DFT results

| crystal | space group | functional | lowest zone-center optical phonon frequency (negative if imaginary) [1/cm] |
|---|---|---|---|
| Pb3Ge7 | R3m | PET-OMAD-S (machine-learned potential) | 21.45 |